| formula | case | theory | closest B-Si approach [Å] | closest B-Ti approach [Å] | QTAIM (Bader) atomic charge of the B solute [e] | grain boundary expansion relative to the clean boundary, measured along the boundary normal [Å] |
|---|---|---|---|---|---|---|
| B occupying an interstitial site at the (131) twin boundary of C54-structured TiSi₂ | 2.74 solute atoms per nm², with a the shortest axis and c the longest | r²SCAN | 1.91 | 2.27 | -2.45 | 0.22 |